{"formula": "Hf7SiO16", "sg": "P1", "xc": "PBE0", "static dielectric constant": 18}
{"formula": "Pt3Mg2O8", "sg": "P63mc", "case": "temperature: 300", "xc": "r2SCAN meta-GGA", "lattice thermal conductivity along c at 300 K by the Boltzmann equation in r2SCAN [W/(m K)]": 7.77}
{"formula": "Cr2SnSeO8", "sg": "Cmmm", "xc": "Boltzmann equation in r2SCAN+U", "share of the lattice thermal conductivity that is tunnelling between modes at 300 K by the Boltzmann equation in r2SCAN+U [%]": 1.00, "mean width of the phonons, as a share of their frequency, at 300 K by the Boltzmann equation in r2SCAN+U [%]": 0.80}
{"formula": "Pd2AgAl", "sg": "P4/mmm", "xc": "r2SCAN meta-GGA", "shear modulus [GPa]": 52, "Young's modulus [GPa]": 139}
{"formula": "Ge5Te6", "sg": "P-31c", "xc": "r2SCAN meta-GGA", "volume [Å³/atom]": 31}
{"formula": "Li2Na2B2O5", "sg": "Cmcm", "xc": "Boltzmann equation in r2SCAN", "share of the lattice thermal conductivity that is tunnelling between modes at 300 K by the Boltzmann equation in r2SCAN [%]": 22.92, "ratio of the best direction's lattice thermal conductivity to the worst's at 300 K by the Boltzmann equation in r2SCAN": 1.86, "lattice thermal conductivity in its worst direction at 300 K by the Boltzmann equation in r2SCAN [W/(m K)]": 2.05, "mean width of the phonons, as a share of their frequency, at 300 K by the Boltzmann equation in r2SCAN [%]": 5.98, "mean lattice thermal conductivity in r2SCAN at 300 K [W/(m K)]": 2.69}
{"formula": "Ga3AuSm", "sg": "I4mm", "xc": "r2SCAN meta-GGA", "remark": "4f moments left out", "net magnetic moment [μB/atom]": 0.0}
{"formula": "Hg2Mg2TeSe3", "sg": "C2", "xc": "HSEsol", "calculated band gap [eV]": 1.5}
{"formula": "NaCuO2", "sg": "C2/m", "case": "temperature: 300, grain: 20", "xc": "Boltzmann equation in r2SCAN+U", "mean lattice thermal conductivity at 300 K by the Boltzmann equation in r2SCAN+U [W/(m K)]": 18.45, "lattice thermal conductivity in its worst direction at 300 K by the Boltzmann equation in r2SCAN+U [W/(m K)]": 5.88, "ratio of the best direction's lattice thermal conductivity to the worst's at 300 K by the Boltzmann equation in r2SCAN+U": 6.77, "mean width of the phonons, as a share of their frequency, at 300 K by the Boltzmann equation in r2SCAN+U [%]": 1.85, "share of the lattice thermal conductivity that is tunnelling between modes at 300 K by the Boltzmann equation in r2SCAN+U [%]": 1.16, "mean lattice thermal conductivity in r2SCAN+U at 300 K in grains of 20 nm [W/(m K)]": 8.77}
{"formula": "NbTe5", "sg": "Cmcm", "xc": "rev-vdW-DF2", "volume [Å³/atom]": 31}
{"formula": "Rh4Ru5", "sg": "R-3m", "xc": "r2SCAN+rVV10, from the optical spectrum", "plasma energy of the free electrons [eV]": 7.45}
{"formula": "InCu8", "sg": "P-31m", "case": "spin-orbit: if heavy", "xc": "r2SCAN meta-GGA", "phonon-limited resistivity at 300 K along the best direction [μΩ cm]": 3.60, "ratio of the highest to the lowest resistivity by direction": 1.08, "phonon-limited resistivity at 77 K by Ziman's formula in r2SCAN, with any correction for spin-orbit coupling [μΩ cm]": 0.65, "rise of the phonon-limited resistivity with temperature at 300 K in r2SCAN, with any correction for spin-orbit coupling [% per K]": 0.354, "Drude lifetime of the electrons at 300 K in r2SCAN, with any correction for spin-orbit coupling [fs]": 19.2, "plasma energy in r2SCAN, with any correction for spin-orbit coupling [eV]": 8.31}